When Zn$_{5}$Rh$_{2}$Ca$_{5}$ in #12 is calculated with r²SCAN, the mean atomic volume is 23.3 Å³ per atom.
When SnS in #63 is calculated with r²SCAN+rVV10, the per-atom electron population of the occupied Sn(5s) states is 1.8, the tin 5s band centre (filled states only, valence band top at zero) is -5.54 eV, the per-atom electron population of the occupied Sn(5p) states is 1.8, the per-atom electron population of the occupied S(3p) states is 4.6 and the sulfur 3p band centre (filled states only, valence band top at zero) is -2.99 eV.
When Mn$_{2}$NiTe$_{6}$ in #162 is calculated with r²SCAN+rVV10, the mean atomic volume is 25.3 Å³ per atom.
When TiRhBiO$_{6}$ in #149 is calculated with r²SCAN, the distance between the nearest titanium and oxygen atoms is 1.95 angstrom, the distance between the nearest rhodium and oxygen atoms is 1.99 angstrom and the distance between the nearest bismuth and oxygen atoms is 2.21 angstrom.
We ran r²SCAN+rVV10 on K$_{2}$AsS$_{3}$ in #12 and found that its distance between the nearest arsenic and sulfur atoms is 2.15 angstrom and its distance between the nearest potassium and sulfur atoms is 3.16 angstrom.
When Rh4ZnB3 in Pmmm is calculated with r²SCAN, the average net Bader charge per Rh atom is -0.25 e, the average net Bader charge per Zn atom is 0.46 e and the average net Bader charge per B atom is 0.17 e.
When Mg3Au4 in I4/mmm is calculated with r²SCAN, the L* is 92, the CIE 1976 a* coordinate is 1, the b* is 0.00 and the CIELAB chroma C* is 1.
We ran r²SCAN+rVV10 shifted to the HSE06 gap on C$_{11}$H$_{17}$NO$_{5}$ in #4 and found that its long-wavelength index of refraction is 1.56, its optical permittivity ε$_{opt}$ is 2.43, its refractive index at 589 nm is 1.57, its optical birefringence (λ → ∞) is 0.039, its 589 nm birefringence is 0.042 and its Abbe number V$_{d}$ is 66.
When Cr$_{4}$AlAuS$_{8}$ in #216 is calculated with r²SCAN, the average atomic basin volume of gold from Bader analysis is 23.4 Å^3, the average atomic basin volume of aluminum from Bader analysis is 5.7 Å^3, the average atomic basin volume of chromium from Bader analysis is 9.8 Å^3 and the average atomic basin volume of sulfur from Bader analysis is 23.3 Å^3.
We ran r²SCAN on BaCuVS3 in Cmcm and found that its spontaneous magnetization is 0.19 T and its spin polarization of the density of states at the Fermi level is 100 %.
We ran r²SCAN+rVV10 on RbNaPuBr6 in P-31c and found that its spontaneous magnetization is 0.14 T.
When Al$_{2}$Au$_{3}$Y in #65 is calculated with r²SCAN, the per-atom electron population of the occupied Y(4d) states is 2.1, the DOS-weighted average of E − E$_{F}$ over occupied Y 4d states is -2.63 eV, the per-atom electron population of the occupied Au(5d) states is 9.6, the DOS-weighted average of E − E$_{F}$ over occupied Au 5d states is -5.46 eV, the per-atom electron population of the occupied Al(3p) states is 2.6 and the DOS-weighted average of E − E$_{F}$ over occupied Al 3p states is -3.89 eV.
We ran r²SCAN+rVV10 on C17H17N3 in P-1 and found that its DOS effective mass m$_{d}$* of the conduction band is 2.1 m_0, its N$_{c}$ at 300 K is 7.9e+19 cm⁻³, its energy difference between the first and second conduction bands is 0.05 eV, its hole effective mass is 48 m_0, its m$_{dh}$* is 14 m_0 and its effective density of states at the valence band edge at 300 K is 1.3e+21 cm⁻³.
We ran r²SCAN on CrKCsO$_{4}$ in #11 and found that its hole eff. mass (b direction) is 4.6 m_0 and its m$_{h}$* (∥ a) is 5.1 m_0.
We ran r²SCAN+rVV10 on Ba2Sr2Sb2S in I4/mmm and found that its V$_{zz}$(S) is 3.32 ×10²¹ V/m², its quadrupole asymmetry parameter for sulfur is 0.00, its magnitude of the S quadrupole coupling constant is 5.58 MHz and its highest pure quadrupole resonance frequency of sulfur is 2.79 MHz.
When ordered LaTe$_{0.5}$Se$_{0.25}$S$_{0.25}$ in #10 is calculated with r²SCAN+rVV10, the K$_{0}$ is 69 GPa.
We ran r²SCAN on Sn$_{4}$In$_{15}$Ca in #123 and found that its maximum ρλ over the transport axes is 15.9 ×10⁻¹⁶ Ω m².
We ran r²SCAN on Y$_{4}$SbPS$_{2}$ in #10 and found that its interband ε$_{2}$ at 0.5 eV is 22, its interband ε$_{2}$ at 0.75 eV is 6.9, its interband ε$_{2}$ at 1 eV is 6.9, its interband ε$_{2}$ at 1.25 eV is 4.0, its interband ε$_{2}$ at 1.5 eV is 3.7 and its interband ε$_{2}$ at 2 eV is 4.2.
We ran r²SCAN on Zr2Pd3Ag in P4mm and found that its C$_{11}$ is 200 GPa, its C$_{12}$ is 143 GPa, its C$_{13}$ is 108 GPa, its C$_{33}$ is 253 GPa, its C$_{44}$ is 58.6 GPa and its C$_{66}$ is 93.8 GPa.
When C$_{32}$H$_{32}$N$_{2}$O$_{2}$ in #2 is calculated with HSE06, the theoretical smallest direct band-gap energy E$_{g}$,dir is 2.03 eV and the theoretical E$_{g}$^SOC is 1.98 eV.
We ran r²SCAN+rVV10 on TiTe$_{2}$ in #166 and found that its bare Drude plasma energy is 2.50 eV, its minimum unscreened ħω_p over polarizations is 0.67 eV, its lowest plasmon frequency is 5.98 eV, its opaque-surface solar absorptance α$_{sol}$ is 59 %, its visible light transmittance of a 10 nm film is 52 % and its spectral width of the indefinite-permittivity range is 0.12 eV.
When Rh$_{2}$Y$_{3}$La$_{2}$ in #12 is calculated with r²SCAN, the net magnetic moment μ is 0.05 Bohr magnetons per atom.
We ran r²SCAN on Au$_{3}$Pd$_{12}$Ge in #123 and found that its K is 176 GPa.
We ran r²SCAN on MnMoLa$_{2}$Si$_{2}$C in #8 and found that its maximum local spin magnetic moment μ$_{spin}$ within a sphere is 2.85 μB.